Calculated properties

1. C28H24N2O4S4 (space group P-1, triclinic), at 1 GPa: rVV10 (remark: doubtful: the cell isn't fully relaxed) calculated smallest direct gap 1.124 eV